DFT results

Crystal	Symmetry	System	Theory	Valence band maximum below the vacuum level [eV]
ordered Cd0.5Hg0.5S(100) slab	Pna2_1	10.8 Å film	r²SCAN	5.97